DFT results

We ran AM05 on K2Ag2SeTe [P-6m2] and found that its V/N is 28.9 A^3/atom.
We ran PBEsol on Ir2PdAl3 [P4/mmm] (using the Ir2PdGa3 cell parameters) and found that its phonon contribution to the basal-plane electrical resistivity at 300 K is 7.157 uOhm cm, its e-ph resistivity at 300 K (I ∥ c) is 5.933 uOhm cm, its electron-phonon coupling constant λ is 0.264 and its electronic mean free path ℓ at 300 K is 33.14 nm.
We ran PBEsol on ZrGe2C3 [Imm2] (remark: without LO-TO splitting) and found that its top zone-centre optical mode is 706 cm^-1.
When AlN [R3m] (-0.8% uniaxial strain along [0001]) is calculated with PBEsol+D3(BJ), the strain energy per atom is 0.796 meV atom⁻¹ and the axial stress under uniaxial loading (tensile positive) is -3.120 GPa.